DFT results

## Li$_2$CuSn$_2$(101) surface [I4$_1$/amd], 8.6 Å film
HSE06 hybrid DFT results
electron work function: 3.68 eV

## SrPtZn [P-6m2], Ni substituting for Zn, 1 in 8
r2SCAN meta-GGA results
remark: doubtful
substitution energy E$_{sub}$: 0.94 eV